compound	space group	system	theory	remark	result
a-Al2O3/a-InGaZn4O7 stack	-	O atom (bonded to 1 H at 0.98 Å, 1 Al at 1.92 Å and 1 Zn at 2.07 Å; bonded to the added H; 0.1 Å into the amorphous InGaZn4O7 from the interface) at C on O's site with added H (charge +4; spin moment 1 μB; 1.6 Å into the amorphous InGaZn4O7 from the interface) in a stack	PBEsol ΔSCF on HSE06 geometries	atoms' shifts narrowly missed their lab check; one small model of the interface; the mean of any spin-split line; includes a wider rearrangement of the stack; a lower structure may be missing	ΔBE(O 1s) vs. the interior mean of defect-free amorphous InGaZn4O7 2.21 eV
rutile SnO2	P42/mnm	Ga on Sn's site next to a vacancy of O, charge +1, atom: O with 1 Ga at 1.98 Å and 2 Sn at 2.06 to 2.07 Å, 2.0 Å from the defect	PBEsol ΔSCF on r2SCAN geometries	such values missed their lab check	O 1s core-level shift (CLS) referenced to the ideal bulk crystal 0.05 eV
a-InGaZnO (In:Ga:Zn = 5:1:6)	-	O atom (of a hydroxyl; neighbours Zn at 2.15 Å (which has 5 O), Zn at 2.20 Å (5 O), In at 2.25 Å (5 O), In at 2.61 Å (6 O); H at 0.998 Å; 1.0 Å from the defect) at interstitial H (charge -1; as a hydroxyl; nearest metals Zn at 2.3 Å, Zn at 2.3 Å, Zn at 2.5 Å, In at 2.6 Å and Ga at 2.7 Å)	LAK ΔSCF on r2SCAN geometries	a learned potential made the glass; it may ionize in a larger cell; metals trap two of the electrons, and in HSE06 such forms are almost never as stable as charge +1; includes a lasting rearrangement of the glass; without the cell's charged background, about 0.2 eV higher per unit of positive charge	O 1s BE shift vs. mean O BE of the defect-free film 1.08 eV
a-InGaZnO (In:Ga:Zn = 2:1:2)	-	O atom (neighbours Ga at 1.82 Å (which has 4 O), Ga at 1.92 Å (5 O), Zn at 1.92 Å (4 O)), pristine structure from quench run 1	HSE06 ΔSCF on r2SCAN geometries	not checked against measurements; a learned potential made the glass	O 1s BE shift vs. mean O BE of the defect-free film 0.48 eV
amorphous phase of InGaZnO4 (3 K/ps quench)	-	O atom (neighbours Ga at 1.78 Å (which has 4 O), Zn at 1.98 Å (4 O), In at 2.08 Å (6 O); 3.25 Å from the defect) at an O vacancy holding one H (charge -1; as H on metal; the missing O was bonded to 2 Ga and 2 Zn; nearest metals Zn at 1.3 Å, Zn at 1.6 Å, Ga at 2.3 Å, In at 2.8 Å and Ga at 3.2 Å)	r2SCAN ΔSCF	not checked against measurements; a learned potential made the glass; it may ionize in a larger cell; metals trap two of the electrons, and in HSE06 such forms are almost never as stable as charge +1; without the cell's charged background, about 0.2 eV higher per unit of positive charge	O 1s BE shift vs. mean O BE of the defect-free film -0.52 eV
a-InGaZnO (In:Ga:Zn = 3:1:1)	-	hydroxyl's O at interstitial H (charge +1)	LAK ΔSCF on r2SCAN geometries	a learned potential made the glass; without the cell's charged background, about 0.2 eV higher per unit of positive charge; some sites include a lasting rearrangement of the glass	site-averaged O 1s CLS (16 sites, site BE minus mean O BE in the defect-free film) 1.75 eV; shift in O 1s core-electron binding energy (ΔCEBE) from the O average of the film without defects, minimum of 16 sites 0.75 eV; shift in O 1s core-electron binding energy (ΔCEBE) from the O average of the film without defects, maximum of 16 sites 2.19 eV
amorphous gallium zinc oxide with an atomic Ga:Zn ratio of 1:1	-	O atom (neighbours Ga at 1.78 Å (which has 4 O), Ga at 1.82 Å (3 O); 3.84 Å from the defect) at an O vacancy holding one H (charge -1; as H on metal; the missing O was bonded to 2 Ga and 2 Zn; nearest metals Zn at 1.9 Å, Ga at 2.1 Å, Ga at 2.1 Å, Zn at 2.2 Å and Zn at 3.2 Å)	HSE06 ΔSCF on r2SCAN geometries	not checked against measurements; a learned potential made the glass; metals trap two of the electrons, and in HSE06 such forms are almost never as stable as charge +1; without the cell's charged background, about 0.2 eV higher per unit of positive charge	O 1s BE shift vs. mean O BE of the defect-free film -1.26 eV
amorphous HfO2 on amorphous SiO2	-	O atom (bonded to 1 Si at 1.63 Å and 1 Ti at 1.78 Å with an angle of 170°; bonded to the added Ti; 0.6 Å into the amorphous SiO2 from the interface) at Ti on Hf's site (charge 0; 0.4 Å into the amorphous HfO2 from the interface) in a stack	HSE06 ΔSCF	atoms' shifts narrowly missed their lab check; one small model of the interface; includes this model's interface dipole	ΔBE(O 1s) vs. the interior mean of defect-free amorphous HfO2 0.71 eV
a-InGaZnO (In:Ga:Zn = 1:1:4)	-	O atom (neighbours Ga at 1.82 Å (which has 4 O), Zn at 1.94 Å (4 O), Zn at 2.02 Å (4 O); 2.57 Å from the defect) at interstitial H (charge -1; as H on metal; nearest metals Zn at 1.6 Å, Zn at 1.8 Å, In at 2.9 Å, Zn at 3.0 Å and In at 3.3 Å)	r2SCAN ΔSCF	not checked against measurements; a learned potential made the glass; usually not the lowest form at this charge; without the cell's charged background, about 0.2 eV higher per unit of positive charge	O 1s BE shift vs. mean O BE of the defect-free film -0.48 eV
amorphous indium gallium oxide with an atomic In:Ga ratio of 1:5	-	O atom (neighbours Ga at 1.84 Å (which has 4 O), Ga at 1.89 Å (4 O), In at 2.20 Å (5 O); 2.44 Å from the defect) at an O vacancy (charge +2; the missing O was bonded to 3 Ga; nearest metals Ga at 2.1 Å, Ga at 2.6 Å, Ga at 2.7 Å, Ga at 3.1 Å and Ga at 3.4 Å)	LAK ΔSCF on r2SCAN geometries	not checked against measurements; a learned potential made the glass; includes a lasting rearrangement of the glass; without the cell's charged background, about 0.2 eV higher per unit of positive charge	O 1s BE shift vs. mean O BE of the defect-free film 0.38 eV
(101) face of alpha-cristobalite SiO2 carrying 4.9 hydroxyls per square nanometre as single silanols	-	O atom (bonded to C and Ti; one of 4 alike) of intact adsorbed Ti(OEt)4, surface coverage 0.61 nm⁻²	PBEsol ΔSCF on r2SCAN+rVV10 geometries	not checked against measurements	core-level O 1s binding-energy shift (relative to O bonded to C and Ti in gaseous Ti(OEt)4) 0.28 eV
SiO2 on the polar faces of GaN	-	O atom (bonded to 1 Si at 1.64 Å and 2 Ga at 1.94 to 2.10 Å; 0.6 Å into the amorphous SiO2 from the interface at the Ga face (0001) of GaN) in a stack	PBEsol ΔSCF on HSE06 geometries	atoms' shifts narrowly missed their lab check; one small model of the interface	O 1s core-electron binding energy shift (ΔCEBE), with the a-SiO2 interior average set to zero -0.71 eV; O 1s XPS shift (initial-state part, referenced to the average peak position inside the amorphous SiO2 film) 0.58 eV; final-state part of the O 1s CLS (vs. a-SiO2 interior mean) -1.29 eV
a-Al2O3/a-InGaZnO4 stack	-	O atom (bonded to 1 H at 0.99 Å, 2 Zn at 2.03 to 2.06 Å and 1 In at 2.23 Å; bonded to the added H; 3.0 Å into the amorphous InGaZnO4 from the interface) at interstitial H (charge +1; 2.2 Å into the amorphous InGaZnO4 from the interface) in a stack	r2SCAN ΔSCF on HSE06 geometries	atoms' shifts narrowly missed their lab check; one small model of the interface; includes a wider rearrangement of the stack	ΔBE(O 1s) vs. the interior mean of defect-free amorphous InGaZnO4 1.84 eV
a-InGaZnO (In:Ga:Zn = 5:1:3)	-	O atom (of a hydroxyl; neighbours Zn at 2.00 Å (which has 3 O), Zn at 2.11 Å (4 O), Zn at 2.16 Å (5 O); H at 0.991 Å; 0.99 Å from the defect) at interstitial H (charge -1; as a hydroxyl; nearest metals Zn at 2.3 Å, Zn at 2.6 Å, Zn at 2.6 Å, In at 2.7 Å and Ga at 3.0 Å)	LAK ΔSCF on r2SCAN geometries	a learned potential made the glass; it may ionize in a larger cell; metals trap two of the electrons, and in HSE06 such forms are almost never as stable as charge +1; without the cell's charged background, about 0.2 eV higher per unit of positive charge	O 1s BE shift vs. mean O BE of the defect-free film 1.01 eV
SiO2/Si(001) (model 2)	-	O atom (bonded to 2 Si at 1.62 to 1.63 Å with an angle of 139°; 3.3 Å from the defect's centre; 1.6 Å into the amorphous SiO2 from the interface) at a Si dangling bond (backed by three Si, a centre of the Pb family) (charge 0; spin moment 1 μB; 1.3 Å into the Si from the interface) in a stack	PBEsol ΔSCF on HSE06 geometries	atoms' shifts narrowly missed their lab check; one small model of the interface; the mean of any spin-split line	O 1s BE shift vs. the same atom without the defect -0.03 eV
a-InGaZnO (In:Ga:Zn = 1:3:2)	-	O atom (of a hydroxyl; neighbours Zn at 1.97 Å (which has 4 O), In at 2.11 Å (6 O); H at 0.984 Å; 0.98 Å from the defect) at interstitial H (charge +1; as a hydroxyl; nearest metals Zn at 2.5 Å, In at 2.7 Å, Zn at 2.8 Å, Ga at 3.0 Å and Zn at 3.0 Å)	HSE06 ΔSCF on r2SCAN geometries	a learned potential made the glass; without the cell's charged background, about 0.2 eV higher per unit of positive charge	O 1s BE shift vs. mean O BE of the defect-free film 1.13 eV